Calculations on a carbon dopant on an oxygen site in monoclinic HfO2 (O site in a shell of 3 Hf, mean radius 2.08 Å, charge states +2 and +1 with net moments of 0 μB and 1 μB respectively, the +2 state being metastable) with DD-r2SCAN (remark: one charge is never the lowest (negative U); the spin is unsure; a lower electronic state was found; the host also self-traps holes; such values missed their lab check) yield a spectral width of the emission at T = 0 K (h⁺ capture, initial q = +1) of 0.56 eV. With HSE06, we obtain for a technetium dopant on a gallium site in monoclinic Ga2O3 (Ga site in a shell of 6 O, mean radius 2.00 Å, charge states +3 and +2 with net moments of 1 μB and 2 μB respectively, the +3 state being metastable) (remark: such values missed their lab check) an emission bandwidth at 0 K for electron capture by a center of charge +3 of 0.50 eV. With DD-r2SCAN, we obtain for a rhodium dopant on a silicon site in beta-Si3N4 (overall spin moment 1 μB when the defect charge is -4, 0 μB when it is -5) (remark: an unsure charge correction; such values missed their lab check) a spectral width of the emission at T = 0 K (h⁺ capture, initial q = -5) of 0.53 eV. Calculations on a substitutional selenium atom in Si (overall spin moment 0 μB when the defect charge is +2, 1 μB when it is +1) with HISS (remark: such values missed their lab check) yield an emission bandwidth at 0 K for electron capture by a center of charge +2 of 0.08 eV and a spectral width of the emission at T = 0 K (h⁺ capture, initial q = +1) of 0.08 eV. Calculations on Ag on Ga's site in wurtzite GaN [P63mc] (net spin 3 μB at charge +1 and 2 μB at charge 0) with r2SCAN (remark: such values missed their lab check) yield an emission bandwidth at 0 K for electron capture by a center of charge +1 of 0.32 eV. With HISS, we obtain for interstitial iron in 4H-SiC (overall spin moment 2 μB when the defect charge is 0, 1 μB when it is -1) (remark: such values missed their lab check) a spectral width of the emission at T = 0 K (h⁺ capture, initial q = -1) of 0.35 eV. With HISS, we obtain for a zirconium dopant on a lanthanum site in hexagonal La2O3 (net magnetization 0 μB (q = +1), 1 μB (q = 0), metastable geometry for q = +1) (remark: the host also self-traps holes; such values missed their lab check) a spectral width of the emission at T = 0 K (h⁺ capture, initial q = 0) of 0.52 eV. Calculations on Ga on Hf's site in HfZrO4 [Pc] (net spin 1 μB at charge -2 and 0 μB at charge -3) with DD-r2SCAN (remark: one charge is never the lowest (negative U); the same atoms are lower as another defect; a lower electronic state was found; the host also self-traps holes; such values missed their lab check) yield a spectral width of the emission at T = 0 K (h⁺ capture, initial q = -3) of 0.55 eV. Calculations on interstitial ruthenium in alpha-Al2O3 (overall spin moment 0 μB when the defect charge is +2, 1 μB when it is +1) with DD-r2SCAN (remark: such values missed their lab check) yield a spectral width of the emission at T = 0 K (h⁺ capture, initial q = +1) of 0.85 eV. With DD-r2SCAN, we obtain for interstitial tungsten in zinc-blende Si0.5Ge0.5 [F-43m] (chemically ordered alloy, total spin moment of 1 μ_B in the +1 charge state and 0 μ_B in the 0 charge state) (remark: such values missed their lab check) an emission bandwidth at 0 K for electron capture by a center of charge +1 of 0.09 eV and a spectral width of the emission at T = 0 K (h⁺ capture, initial q = 0) of 0.09 eV. Calculations on interstitial fluorine in m-ZrO2 (net magnetization 2 μB (q = +1), 1 μB (q = 0), metastable geometry for q = +1) with HISS (remark: the same atoms are lower as another defect; such values missed their lab check) yield an emission bandwidth at 0 K for electron capture by a center of charge +1 of 0.60 eV.